DFT results

## MgLa2CoAg (P4/mmm)
PBEsol results
volume: 25.6 A^3/atom

## rhombohedral Mg<sub>3</sub>Zn<sub>2</sub>STe<sub>4</sub> (R3m)
PBEsol results
formation energy: -0.67 eV atom⁻¹